Simulation summary

Q: What does PET-OMat-S (machine-learned potential) give for Zn2AgGa (P4/mmm, #123)?
A: The lowest zone-centre optic mode frequency (negative when imaginary) is 45.00 cm^-1.

Q: What does optPBE-vdW give for LaYPtZn (Amm2, #38)?
A: The calculated band gap is 0.00 eV.

Q: What does HSE06 give for VSe2 (Pnma) (on the lattice of HfSe2)?
A: The total magnetic moment per atom is 0.85 Bohr magnetons per atom.

Task: estimate the r²SCAN result for Mg2SO (Cmmm, #65).
Answer: lowest zone-centre optic mode frequency (negative when imaginary) 62.40 cm^-1, average high-frequency dielectric constant 3.420 and mean long-wavelength refractive index 1.849

Task: estimate the rMS-RPBEl result for Os3As2 (P-3m1, #164).
Answer: density of electronic states g(E) within roughly 0.2 eV on either side of the Fermi level 0.701 states/eV per atom

Q: What does MACE-MPA-0 (machine-learned potential) give for Mg2RuGa (P63/mmc)?
A: The lowest zone-centre optic mode frequency (negative when imaginary) is 69.25 cm^-1.

Q: What does PET-OMAD-S (machine-learned potential) give for Cd2AgAlTe4 (I-42m, #121) (remark: without LO-TO splitting)?
A: The top zone-centre optical mode is 299 cm^-1.

Task: estimate the r²SCAN result for LiCa2AgBr6 (R3, #146).
Answer: formation energy from the elements -1.92 eV per atom

Task: estimate the r2SCAN+SOC result for AgCuCdSiTe4 (I-4, #82) ((110)-plane biaxial strain: +2%, cell clamped out of plane).
Answer: strain energy 7.878 meV atom⁻¹ and average in-plane normal stress (+ tensile, − compressive) 2.023 GPa

Task: estimate the SevenNet-0 (machine-learned potential) result for Hf2PtH2 (I4/mmm, #139).
Answer: lowest zone-centre optic mode frequency (negative when imaginary) -146.3 cm^-1

Task: estimate the PBEsol result for CdZn4SeTe4 (R3m).
Answer: B0 50 GPa

Q: What does PBEsol give for BeZnTe2 (P-4m2, #115) (uniaxial strain ε = +0.8% along [110])?
A: The strain energy is 0.259 meV atom⁻¹ and the σ_uniaxial (tensile > 0) is 0.452 GPa.